Computed values

With r²SCAN+rVV10, we obtain for the (20-1) surface of LiBi4Nb3O14 (C2/c) an E$_{surf}$ of 0.9 J/m².
With r²SCAN+rVV10, we obtain for the (102) surface of MgCdSn2P4 (I-4) an E$_{surf}$ of 0.9 J/m².